At the RPBE//r²SCAN+rVV10 level, the etch step (*Ge)SiF3 + HCl(g) → *GeH + SiClF3(g) (HCl breaking the last Si-Ge back bond) on Ge(111), with one H on each top Ge atom (1.25 nm² cell) (remark: r2SCAN+rVV10 missed its lab check on barriers) shows a forward barrier from the adsorbed state of 1.74 eV, an E_TS (relative to separated reactants) of 1.79 eV, an E_a,rev (from adsorbed products) of 2.32 eV and an effective activation energy E_a,eff (largest rise from any state to any subsequent state, desorption included) of 1.79 eV. According to HSE06-D3(BJ)//r²SCAN+rVV10, the etch step (*N)SiF3 + HF(g) + H2O(g) → *NH + H2O(g) + SiF4(g) (HF breaking the last Si-N back bond, with H2O as the proton's relay; once the site has reacted with 2 HF; the site also has a dative bond to *NH2) on amorphous Si3N4 substrate covered with NH2 at 4.3 per nm² and NH at 4.3 per nm² (attack on the 1.72 Å bond of Si, initially 1.61, 1.61 and 1.63 Å from its three F neighbours and 1.72 and 2.15 Å from its two N neighbours, 1.16 nm² slab cell) (remark: r2SCAN+rVV10 missed its lab check on barriers; a higher saddle may lie on the way; its edge-sharing tetrahedra may be unusually reactive; one patch of a glass that a learned potential made; one site of one small amorphous model; the surface is metastable, as it has a lower form) has a forward barrier from the adsorbed state of 1.67 eV. According to RPBE//r²SCAN+rVV10, the reaction O-SiH2(NMe2)* + H2O → O-SiH2(OH)* + HNMe2 (co-reactant's ligand exchange; following O-H* + SiH2(NMe2)2 → O-SiH2(NMe2)* + HNMe2; the grafted Si is bonded to one O of the surface) on α-cristobalite SiO2(101) with 4.9 single silanols per nm² (1.63 nm² cell) (remark: r2SCAN+rVV10 missed its lab check on barriers) has a forward barrier from the adsorbed state of 0.82 eV, an energy of the transition state with respect to the infinitely separated reactants of 0.45 eV, an activation barrier for the reverse reaction, starting from the adsorbed products of 0.74 eV and an overall ΔE‡ including the desorption step (greatest rise from any state to any that follows it) of 0.82 eV. According to RPBE//r²SCAN+rVV10, the reaction SiH2CH3* → SiH2* + CH3* (decomposition of an adsorbed fragment; the group's CH3 moves to a surface Si atom that is two bonds from its site, and its Si atom bonds to a surface Ge atom that is two bonds from its site) at the two atoms of one dimer (Si-SiH2CH3 and Si-H) on otherwise clean Si0.5Ge0.5(001)-2×1, strained to the lattice of Si (−2.0%) (2.36 nm² cell) (remark: r2SCAN+rVV10 missed its lab check on barriers; a lower path may exist; a state with two lone dangling bonds may have a lower, spin-polarized form; may be too high, as neighbouring dimers tilt alike at a saddle; one random arrangement of the alloy; the reference surface relaxed to a lower form) has an activation energy of 1.34 eV and a reverse reaction barrier of 1.08 eV. At the rev-vdW-DF2//r²SCAN+rVV10 level, the reaction PH3(g) + Cl* → PH2* + HCl(g) (exchange with a surface group; the molecule's H atom bonds to the surface group's Cl atom, and the rest of the molecule stays on the surface) at a surface Ga atom on otherwise clean A-face GaAs(111) in the 2×2 reconstruction (As-H at a neighbouring site, 1.66 nm² periodic surface cell) (remark: not checked against measurements; the saddle may be that of another motion) shows an E_a (relative to the adsorbed state) of 1.49 eV, a TS energy vs. separated reactants of 0.90 eV, an E_a,rev (from adsorbed products) of 0.12 eV and an E_a,overall incl. desorption (largest energy increase from any state to a later one) of 1.71 eV. According to r²SCAN+rVV10, the reaction S-H* + TiCl4 → S-TiCl3* + HCl (first ligand exchange) on zinc-blende ZnS(110) with 1 ML H2S relative to surface Zn, 1/3 ML of it dissociated into SH and H (cell cross-section 1.22 nm² parallel to the surface) (remark: this method missed its lab check on barriers; the reference surface relaxed to a lower form) has an E_a (relative to the adsorbed state) of 0.72 eV, a TS energy vs. separated reactants of 0.09 eV, an E_a,rev (from adsorbed products) of 0.32 eV and an E_a,overall incl. desorption (largest energy increase from any state to a later one) of 0.77 eV. At the r²SCAN+rVV10 level, the reaction Te-O + NH3 → Te-NH2 + H-O of one molecule with one Te-O bond in amorphous TeO2 (at one 2.03 Å bond picked as typical, with the attacked Te bonded to 4 O, and the leaving O to 2 Te at an angle of 123° to the bond) (remark: barely checked against measurements; a learned potential made the glass; other bonds change too; probably about 0.2 eV too low, to judge by coupled cluster on molecules; includes the molecule's move from another atom, where it may react more easily; the attacked bond doesn't fully break) shows an E_TS − E(lowest state of the molecule beside the bond) of 2.39 eV. At the rev-vdW-DF2//r²SCAN+rVV10 level, the reaction AsH3(g) + Cl* → AsH2* + HCl(g) (exchange with a surface group; the molecule's H atom bonds to the surface group's Cl atom, and the rest of the molecule stays on the surface) at a surface In atom on otherwise uncovered (110) surface of InP (P-H at a neighbouring site, 1.47 nm² periodic surface cell) (remark: not checked against measurements; the barrier may be largely the molecule's release from another site; the saddle may be that of another motion) shows an E_a (relative to the adsorbed state) of 1.09 eV, a TS energy vs. separated reactants of 0.38 eV, an E_a,rev (from adsorbed products) of 0.02 eV and an E_a,overall incl. desorption (largest energy increase from any state to a later one) of 1.41 eV. According to HSE06-D3(BJ)//r²SCAN+rVV10, the etch step *AlF2 + HF(g) → *AlF2-F + H (on 1 O), where F is shared with Al (HF splitting its H-F bond; once the site has reacted with 2 HF) on clean amorphous Al2O3 surface (at a site with one Al that starts bonded to F at 1.67, F at 1.75, O at 1.87, O at 1.89 and O at 1.94 Å, 1.11 nm² cell) (remark: not checked against measurements; a barrierless path may exist; a higher saddle may lie on the way; one patch of a glass that a learned potential made; the molecule first splits at other atoms; the saddle covers only a later part of the step) has a barrier from an intermediate, ΔE_a of 0.68 eV and an E_TS (relative to separated reactants) of -0.34 eV. At the PBE0-D3(BJ) on r²SCAN+rVV10 geometries level, the reaction Ge-Ge + H2 → Ge-H + H-Ge of one molecule with one Ge-Ge bond in non-crystalline GeSe (at the bond site of the lowest-energy saddle point identified) (remark: barely checked against measurements; a learned potential made the glass; probably about 0.2 eV too low, to judge by coupled cluster on molecules) shows an E_TS − E(lowest state of the molecule beside the bond) of 0.22 eV. According to r²SCAN+rVV10, the reaction Hf-O + HCl → Hf-Cl + H-O of one molecule with one Hf-O bond in non-crystalline Hf2Si2O5N2 (at the bond site of the lowest-energy saddle point identified) (remark: barely checked against measurements; a learned potential made the glass; probably about 0.2 eV too low, to judge by coupled cluster on molecules; the search is unsure in glasses with a metal; the molecule may have easier ways to react; the attacked bond doesn't fully break) has an E_TS − E(lowest state of the molecule beside the bond) of 0.08 eV. According to rev-vdW-DF2//r²SCAN+rVV10, the reaction Mg(C5H5)2(g) → MgC5H5* + C5H5* (dissociative adsorption; MgC5H5 goes to the N atom and C5H5 to the In atom) at two top atoms that face each other across a trough (bare In and bare N) on clean InN(11-20) (1.40 nm² cell) (remark: r2SCAN+rVV10 missed its lab check on barriers; a higher saddle may lie on the way; a lower path may exist; the saddle may be that of another motion) has an E_a (relative to the adsorbed state) of 1.23 eV, a TS energy vs. separated reactants of -0.50 eV and a reverse activation barrier with an intermediate as starting state of 0.60 eV. According to RPBE//r²SCAN+rVV10, the etch step SOCl2(g) → Cl (on 1 Ni) + SOCl (on 2 Ni and 1 O), with the surface's Ni-O parted (SOCl2 breaking its S-Cl bond) on clean NiO(100) (simulation cell with a 1.38 nm² cross-section parallel to the surface) (remark: not checked against measurements; no Hubbard U; the path starts from an adduct; the saddle covers only a later part of the step; the saddle may be that of another motion) has an E_TS − E_IS of 0.43 eV and an E_TS relative to the separated reactants of -0.29 eV. According to r²SCAN+rVV10, the ligand transfer F* + AlCl(CH3)2 → CH3* + AlFCl(CH3), which hands CH3 to a top Al atom (originally bonded to 6 F; already with 2 CH3 in place of as many F) on (01-12) surface of α-AlF3 at its hexacoordinate site (simulation cell with a 1.92 nm² cross-section parallel to the surface) (remark: this method missed its lab check on barriers; a higher saddle may lie on the way; a lower path may exist; other bonds change too; the barrier may be largely the molecule's release from another site) has an activation energy E_a, referenced to the adsorbed state of 1.11 eV, an E_TS relative to the separated reactants of -1.00 eV, an E_TS − E_intermediate for the reverse step of 0.76 eV and an E_a,overall (largest rise from any state to a later one, incl. desorption) of 2.82 eV. At the RPBE//r²SCAN+rVV10 level, the etch step SOCl2(g) → 2 Cl (each on 1 W) + SO (on 1 O) (SOCl2 breaking its S-Cl bond) on bare monoclinic WO3(001) (1.08 nm² cell) (remark: not checked against measurements) shows an activation energy E_a, referenced to the adsorbed state of 0.87 eV, an E_TS relative to the separated reactants of 1.29 eV, an E_a,rev of 0.15 eV and an effective barrier, defined as the largest rise from any state to a later state of 1.29 eV. At the RPBE//r²SCAN+rVV10 level, the ligand transfer F* + SiCl2(CH3)2 → Cl* + SiFCl(CH3)2, which hands Cl to a top Hf atom (originally bonded to 6 F) on HfF4(-111) slab (simulation cell with a 1.78 nm² cross-section parallel to the surface) (remark: r2SCAN+rVV10 missed its lab check on barriers) shows an activation energy E_a, referenced to the adsorbed state of 0.59 eV, an E_TS relative to the separated reactants of 1.41 eV and a reverse activation barrier relative to the adsorbed products of 0.45 eV. At the RPBE//r²SCAN+rVV10 level, the reaction SiH3(NiPr2) → SiH3* + NiPr2* (dissociative adsorption) on clean InAs(110) (cell cross-section 1.57 nm² parallel to the surface) (remark: r2SCAN+rVV10 missed its lab check on barriers; a lower path may exist) shows an E_a (relative to the adsorbed state) of 1.30 eV, a TS energy vs. separated reactants of 2.06 eV, a reverse reaction barrier of 0.86 eV and an energetic span of the reaction path (largest rise from any state to a later one) of 2.06 eV. According to HSE06-D3(BJ)//r²SCAN+rVV10, the reaction CoCp2 → Co(C5H5)* + C5H5* (dissociative adsorption) on bare Si(100), with buckled dimers (p(2×2)) (cell cross-section 1.18 nm² parallel to the surface) (remark: r2SCAN+rVV10 missed its lab check on barriers; a lower path may exist; its electronic state is in doubt; the saddle covers only part of the step) has an E_a (relative to the adsorbed state) of 0.85 eV and a TS energy vs. separated reactants of -1.46 eV. At the ωB97M-V//r²SCAN+rVV10 with a CCSD(T) cluster correction level, the etch step (*C)2CH2 + H(g) → (*C)CH3 + *C• (H• breaking the C-C back bond; once the site has reacted with 1 H2) on H-terminated diamond(111) with one H per top C atom (simulation cell with a 0.88 nm² cross-section parallel to the surface) (remark: this method missed its lab check on barriers; semilocal DFT tends to lower or remove radicals' barriers) shows an activation energy E_a, referenced to the adsorbed state of 1.11 eV, an E_TS relative to the separated reactants of 1.17 eV and an effective barrier, defined as the largest rise from any state to a later state of 1.17 eV. According to RPBE//r²SCAN+rVV10, the reaction O-InCl2* + H2O → O-InCl(OH)* + HCl (co-reactant's ligand exchange; following O-H* + InCl3 → O-InCl2* + HCl; the grafted In is bonded to one O and one OH of the surface) on hydroxylated bixbyite In2O3(111), OH_br density = 3.4 nm⁻² (br = bridging) (cell cross-section 1.78 nm² parallel to the surface) (remark: r2SCAN+rVV10 missed its lab check on barriers; a higher saddle may lie on the way; the saddle may be that of another motion) has an E_a (relative to the adsorbed state) of 1.28 eV, a TS energy vs. separated reactants of 0.77 eV, a reverse activation barrier, largest minimum-to-saddle rise of 0.07 eV and an E_a,overall incl. desorption (largest energy increase from any state to a later one) of 1.33 eV. At the r²SCAN+rVV10 level, the etch step CH3F(g) → CH3 (on 1 As) + F (on 1 Ga) (CH3F breaking its C-F bond) on clean In0.5Ga0.5As(110) surface (computational cell spanning 1.46 nm² in the surface plane) (remark: not checked against measurements; the alloy is an ordered stand-in) shows a forward barrier from the adsorbed state of 0.65 eV, an E_TS (relative to separated reactants) of 0.17 eV and an activation energy of the reverse reaction of 1.71 eV. At the rev-vdW-DF2 on r²SCAN+rVV10 geometries level, the reaction Sr-O + NH3 → Sr-NH2 + H-O of one molecule with one Sr-O bond in non-crystalline SrTiO3 (at the bond site of the lowest-energy saddle point identified) (remark: barely checked against measurements; a learned potential made the glass; probably about 0.2 eV too low, to judge by coupled cluster on molecules; the search is unsure in glasses with a metal; the attacked bond doesn't fully break) shows an E_TS − E(lowest state of the molecule beside the bond) of 0.54 eV. According to PBE0-D3(BJ) on r²SCAN+rVV10 geometries, the reaction Si-O + H2O → Si-OH + H-O of one molecule with one Si-O bond in non-crystalline TiSi2O6 (at the bond site of the lowest-energy saddle point identified) (remark: barely checked against measurements; a learned potential made the glass; probably about 0.2 eV too low, to judge by coupled cluster on molecules; the search is unsure in glasses with a metal; the attacked bond doesn't fully break; includes the molecule's move from another atom, where it may react more easily) has an E_TS − E(lowest state of the molecule beside the bond) of 0.99 eV. At the r²SCAN+rVV10 level, the etch step (*P)2(*PH)GaBr → the surface without it + GaBr(g) (GaBr leaving; once the site has reacted with 1 HBr) on clean GaP(110) (simulation cell with a 1.25 nm² cross-section parallel to the surface) (remark: not checked against measurements; a spin crossing wasn't calculated; a structure isn't fully relaxed; it's only for a move to another site; its electronic state is in doubt; the saddle may be that of another motion) shows an activation energy of 3.13 eV and a reverse activation barrier relative to the adsorbed products of 1.12 eV.